Compound; Space group; Case; Theory; Result
Cu3TeS3Cl; R3m; -1.6% biaxial strain in the (0001) plane; SevenNet-0 (machine-learned potential); "energy relative to the unstrained cell 1.857 meV/atom; mean in-plane stress, positive in tension -0.879 GPa"
CdZnSn2O6; R3; +3.38% shear strain between [1-100] and [0001]; SevenNet-l3i5 (machine-learned potential); "energy relative to the unstrained cell 0.945 meV/atom; shear stress 0.701 GPa"